Calculated properties

Formula  System  Functional  Remark  Result
Ru (0001), bare  reaction Ru(dmbd)(CO)3 → C9H9O3Ru* + H* (by C-H scission; Ru(dmbd)(CO)3 = tricarbonyl(2,3-dimethylbutadiene)ruthenium) at a full inhibitor layer of bis(dimethylamino)dimethylsilane (bound by SiMe2(NMe2)2 → SiC6H17N2* + ½ H2; 1.9 per nm²), surface cell area 1.57 nm²  r2SCAN+rVV10  an unconfirmed saddle; the inhibitors move aside, over an unknown barrier  reacting C–H bond distance at the saddle point 1.62 Å; reacting H–Ru bond distance at the saddle point 2.17 Å; reacting C–Ru bond distance at the saddle point 2.52 Å
Cu (111), bare  reaction Hf(NMe2)4 → C8H23HfN4* + H* (by C-H scission; Hf(NMe2)4 = tetrakis(dimethylamido)hafnium) at a full inhibitor layer of trichloro(propyl)silane (bound by Si(nPr)Cl3 → SiC3H7Cl2* + Cl*; 2.0 per nm²), less one molecule per cell,, surface cell area 1.48 nm²  r2SCAN+rVV10  the inhibitors move aside, over an unknown barrier  reacting C–H bond distance at the saddle point 1.71 Å; reacting H–Cu bond distance at the saddle point 1.72 Å; reacting C–Cu bond distance at the saddle point 2.72 Å
bare W(110)  reaction Hf(NMe2)4 → C8H23HfN4* + H* (by C-H scission; Hf(NMe2)4 = tetrakis(dimethylamido)hafnium) at a full inhibitor layer of aniline (bound by aniline → C6H6N* + ½ H2; 2.0 per nm²), less one molecule per cell,, 1.48 nm² cell  r2SCAN+rVV10  an unconfirmed saddle  reacting C–H bond distance at the saddle point 1.49 Å; reacting H–W bond distance at the saddle point 1.84 Å; reacting C–W bond distance at the saddle point 2.37 Å
Mo (110), bare  reaction Ru(EtCp)2 → C14H17Ru* + H* (by C-H scission; Ru(EtCp)2 = bis(ethylcyclopentadienyl)ruthenium) at a full inhibitor layer of (dimethylamino)trimethylsilane (bound by SiMe3(NMe2) → SiC5H14N* + ½ H2; 2.0 per nm²), less one molecule per cell,, surface cell area 1.54 nm²  r2SCAN+rVV10  an unconfirmed saddle  reacting C–H bond distance at the saddle point 1.54 Å; reacting H–Mo bond distance at the saddle point 1.81 Å; reacting C–Mo bond distance at the saddle point 2.27 Å